ordered Ge₀.₈Sn₀.₂ (C2/m)
functional: DFT-PBE
Sn-site bond length averaged over the 4 nearest neighbours: 2.663 Å

Y2SnSiO7 (Cm)
functional: DFT-r2SCAN
Sn-site bond length averaged over the 4 nearest neighbours: 1.953 Å

Mg₂GeSnO₆ (Cc)
functional: DFT-r2SCAN
Sn-site bond length averaged over the 4 nearest neighbours: 1.943 Å

SnGe₂Si₃N₈ (C2)
functional: DFT-r2SCAN
Sn-site bond length averaged over the 4 nearest neighbours: 1.984 Å

In2GeSnO7 (Cm)
functional: DFT-PBEsol
Sn-site bond length averaged over the 4 nearest neighbours: 1.973 Å

MgSnO₃ (C2/m)
functional: DFT-PBE
Sn-site bond length averaged over the 4 nearest neighbours: 2.048 Å

Ge3Sn3N8 (Pm)
functional: DFT-r2SCAN
Sn-site bond length averaged over the 4 nearest neighbours: 2.010 Å

SnSiN2O (Cc)
functional: DFT-PBE
Sn-site bond length averaged over the 4 nearest neighbours: 2.029 Å

ordered Sn₀.₂₅Si₀.₇₅ (Pm)
functional: DFT-PBEsol
Sn-site bond length averaged over the 4 nearest neighbours: 2.585 Å

Ge7Sn (Cm)
functional: DFT-PBEsol
Sn-site bond length averaged over the 4 nearest neighbours: 2.604 Å

SnCdZn₂O₄ (Pm)
functional: DFT-PBEsol
Sn-site bond length averaged over the 4 nearest neighbours: 2.183 Å

ordered Sn₀.₅Si₀.₅O₂ (P2)
functional: DFT-PBEsol
Sn-site bond length averaged over the 4 nearest neighbours: 1.943 Å

Sc₂SnSiO₇ (Cm)
functional: DFT-PBEsol
Sn-site bond length averaged over the 4 nearest neighbours: 1.960 Å

Ge3Sn (C2/m)
functional: DFT-PBE
Sn-site bond length averaged over the 4 nearest neighbours: 2.705 Å

HfSnO₄ (P2₁/m)
functional: DFT-PBE
Sn-site bond length averaged over the 4 nearest neighbours: 2.083 Å

ZnIn₄SnN₆ (Cm)
functional: DFT-PBE
Sn-site bond length averaged over the 4 nearest neighbours: 2.099 Å

SnCd₃Zn₄O₈ (Cm)
functional: DFT-PBEsol
Sn-site bond length averaged over the 4 nearest neighbours: 2.114 Å

MgSnZn₂O₄ (Pm)
functional: DFT-PBEsol
Sn-site bond length averaged over the 4 nearest neighbours: 2.198 Å

Ca2SnO4 (P21/c)
functional: DFT-PBEsol
Sn-site bond length averaged over the 4 nearest neighbours: 1.997 Å

Sn3Si5 (Pm)
functional: DFT-PBE
Sn-site bond length averaged over the 4 nearest neighbours: 2.690 Å